With r2SCAN meta-GGA, we obtain for LuTa3Re3Os (R-3m) a magnetization M of 0.00 μB per atom.
Calculations on NiPt2Si6 (P-3m1) with r2SCAN meta-GGA yield a magnetization M of 0.00 μB per atom.
With r2SCAN+rVV10, we obtain for RaPb2TeSe2 (P-3m1) a magnetization M of 0.00 μB per atom.
With r2SCAN+rVV10, we obtain for Bi2MgTe4 (R-3m) a magnetization M of 0.00 μB per atom.